Computed values

[CCSD(T) with measured sublimation enthalpies] the reaction MoO2Cl2(g) + 3 CH3CH(CH3)OH(g) → Mo(s) + 3 CH3C(CH3)O(g) + 2 HCl(g) + 2 H2O(g): ΔH(298 K) of reaction = 1.16 eV
[CCSD(T) with measured sublimation enthalpies] reaction Rh(C2H4)2(acac)(g) + 3/4 chd(g) → Rh(s) + 5/4 C6H6(g) + 2 C2H4(g) + 2 CO(g) + 11/4 H2(g), acac: acetylacetonate, chd: 1,3-cyclohexadiene: ΔH(298 K) of reaction = 1.64 eV
[ωB97M-V with measured sublimation enthalpies] reaction Ru(C6H6)(chd)(g) + 1/3 O3(g) → Ru(s) + 2 C6H6(g) + H2O(g), chd: 1,3-cyclohexadiene (remark: this method missed its lab check): ΔH(298 K) of reaction = -4.55 eV
[ωB97M(2) with measured sublimation enthalpies] reaction Ir(EtCp)(chd)(g) + 69/2 N2O(g) → Ir(s) + 13 CO2(g) + 69/2 N2(g) + 17/2 H2O(g), chd: 1,3-cyclohexadiene (remark: the same calculation in ωB97M-V missed its lab check): ΔH(298 K) of reaction = -104.74 eV